Simulation summary

Q: What does transition-state theory on r²SCAN+rVV10 give for the reaction N-SiH(NH2)2* + NH3 → N-Si(NH2)3* + H2 (co-reactant's ligand exchange; following N-H* + SiH2Cl2 → N-SiH2Cl* + HCl and then N-SiH2Cl* + NH3 → N-SiH2(NH2)* + HCl and then N-SiH2(NH2)* + NH3 → N-SiH(NH2)2* + H2; the grafted Si is bonded to one NH of the surface) on β-Si<sub>3</sub>N<sub>4</sub>(0001) with NH<sub>2</sub> at 6.0 × 10¹⁴ cm⁻² and NH at 6.0 × 10¹⁴ cm⁻² (1.50 nm² cell) (remark: this method missed its lab check on barriers; a higher saddle may lie on the way)?
A: The common logarithm of the rate coefficient in s⁻¹ for reaction from the adsorbed state at T = 300 °C is -2.7 and the common logarithm of the rate coefficient in s⁻¹ for reaction from the adsorbed state at T = 400 °C is -0.7.

Q: What does transition-state theory on rev-vdW-DF2//r²SCAN+rVV10 give for the reaction O-H* + SbCl3 → O-SbCl2* + HCl (first ligand exchange) on α-cristobalite SiO<sub>2</sub>(101) terminated by 4.9 non-geminal single silanol groups per nm² (1.63 nm² cell) (remark: r2SCAN+rVV10 missed its lab check on barriers; the products lie above the transition state; this method's largest rise lies between other states)?
A: The log10 of the rate coefficient in s⁻¹ for crossing the barrier out of the adsorbed state at 300 °C is 7.2 and the log10 of the rate coefficient in s⁻¹ for crossing the barrier out of the adsorbed state at 400 °C is 7.9.

Task: estimate the transition-state theory on rev-vdW-DF2//r²SCAN+rVV10 result for the reaction CH2CH(CH3)2* → H* + CH2C(CH3)2(g) (β-hydride elimination; the group's β H atom goes to the Ge atom that bore the alkyl) at the two atoms of one dimer (Ge-CH2CH(CH3)2 and Ge-H) on H-terminated Ge(001)-(2×1) except at the reaction site (2.56 nm² cell) (remark: not checked against measurements).
Answer: log10(k/s⁻¹) at 300 °C -8.4, log10(k/s⁻¹) at 400 °C -5.1 and log10(k/s⁻¹) at 500 °C -2.6